Simulation summary

| compound | case | theory | remark | initial-state Ga 1s binding-energy shift (relative to its element's mean in the defect-free film) [eV] | initial-state Ga 1s binding-energy shift (relative to the same atom without the defect) [eV] |
|---|---|---|---|---|---|
| a-InGaZnO₄ at a low density of 5.53 g/cm³ | Ga atom (bonded to 4 O; 3.50 Å from the defect) at an O vacancy holding one H (charge +1; as H on metal; the missing O was bonded to 1 In, 1 Ga and 2 Zn; nearest metals Ga at 1.9 Å, Zn at 2.0 Å, In at 2.3 Å, Zn at 2.6 Å and Ga at 3.5 Å) | r²SCAN | not checked against measurements; a learned potential made the glass; without the cell's charged background, about 0.2 eV higher per unit of positive charge; with the core hole its sign may differ | 0.45 | 0.24 |